{"formula": "Ca2Mg(NO3)6·12H2O", "sg": "R-3", "xc": "r²SCAN+rVV10", "E_above_hull [meV per atom]": 0.0, "atomization energy per atom [eV atom⁻¹]": 3.91, "crystal density [g cm⁻³]": 1.97}